compound; case; theory; remark; result
substrate-free HfO2 film 7 cation layers thick, cut parallel to the (112) plane of the tetragonal P42/nmc crystal; indexed with a = 3.6 Å, b = 3.6 Å, c = 5.2 Å, no adsorbates; r2SCAN+rVV10; "not checked against measurements; the film left that phase as it relaxed, and what it became depends on the search"; "mean Bader charge of the cations in cation layer 1 from the higher-vacuum-level face 2.59 e; mean Bader charge of the cations in cation layer 2 from the higher-vacuum-level face 2.63 e; mean Bader charge of the cations in cation layer 3 from the higher-vacuum-level face 2.66 e; mean Bader charge of the cations in cation layer 4 from the higher-vacuum-level face 2.66 e; mean Bader charge of the cations in cation layer 5 from the higher-vacuum-level face 2.66 e; mean Bader charge of the cations in cation layer 6 from the higher-vacuum-level face 2.62 e"
a free-standing (100) film of 3 cation layers cut from polar orthorhombic (Pca21) Hf0.5Zr0.5O2; polar axis c, Hf and Zr in alternate planes, bare, faces named by its polarization as cut; r2SCAN+rVV10; "not checked against measurements; the film left that phase as it relaxed, and what it became depends on the search"; "mean cation Bader charge QB in cation layer 1 from the positively polarised surface 2.59 e; mean cation Bader charge QB in cation layer 2 from the positively polarised surface 2.65 e; mean cation Bader charge QB in cation layer 3 from the positively polarised surface 2.59 e"
substrate-free ZrO2 film 8 cation layers thick, cut parallel to the (112) plane of the tetragonal P42/nmc crystal; indexing cell 3.6 × 3.6 × 5.2 Å, biaxial strain: +1.5%, adsorbates: none; r2SCAN+rVV10; "not checked against measurements; it may have no barrier to the lower form; only metastable"; "cation Bader charge averaged over cation layer 1 on both sides (layer 1 = outermost) 2.59 e; cation Bader charge averaged over cation layer 2 on both sides (layer 1 = outermost) 2.65 e; cation Bader charge averaged over cation layer 3 on both sides (layer 1 = outermost) 2.69 e; cation Bader charge averaged over cation layer 4 on both sides (layer 1 = outermost) 2.69 e"